DFT results

| Compound | Method | m$_{e}$* [m_0] |
|---|---|---|
| PdF2-type CoF$_{2}$ | r2SCAN+U | 8.70 |